Calculated properties

Q: What does HSE06 give for the Hf<sub>Al</sub>–C<sub>Al</sub> pair in corundum (aluminum(III) oxide) (charge +1, spin 1/2, about C3 symmetry, nucleus: O with 2 Al at 1.77 to 1.80 Å and 1 Hf at 1.99 Å, 2.65 Å from the atom with the most spin, mean of 3 alike) (remark: this charge is never the stable one)?
A: The l = 1 component of the spin population in the atom's PAW sphere is 0.012 electrons.

Q: What does HSE06 give for the Y<sub>Hf</sub>–La<sub>Hf</sub> pair in hafnon (hafnium(IV) silicate) (charge 0, spin 1, about C1 symmetry, nucleus: O with 1 Si at 1.66 Å and 2 Hf at 2.18 to 2.29 Å, 2.26 Å from the atom with the most spin) (remark: the defect's images may have set the spin's place)?
A: The l = 1 component of the spin population in the atom's PAW sphere is 0.283 electrons.

Q: What does HSE06 give for the V<sub>Ga</sub>–Zn<sub>Ga</sub> pair in wurtzite gallium mononitride (charge -1, spin 3/2, about C1 symmetry, nucleus: N with 3 Ga at 1.93 Å, 3.6 Å from the atom with the most spin)?
A: The l = 1 component of the spin population in the atom's PAW sphere is 0.530 electrons.

Q: What does HSE06 give for the Ti<sub>Hf</sub>–Al<sub>Hf</sub> pair in polar orthorhombic hafnium(IV) oxide in No. 29 (charge 0, spin 1/2, about C1 symmetry, nucleus: O with 1 Al at 2.01 Å, 2 Hf at 2.05 to 2.17 Å and 1 O at 2.26 Å, 2.26 Å from the atom with the most spin) (remark: a lower, rearranged state exists; the electron may be partly the host's own)?
A: The l = 1 component of the spin population in the atom's PAW sphere is 0.198 electrons.